First-principles data

We ran optB88-vdW on W<sub>3</sub>MoS<sub>2</sub>Se<sub>6</sub> (#6) (uniaxial strain ∥ [010]: +3%) and found that its directional harmonic mean hole mass ⟨1/m<sub>h</sub>*⟩⁻¹ is 0.829 m_e, its strain energy is 9.500 meV/atom and its stress along the uniaxial loading direction (positive for tension) is 4.751 GPa.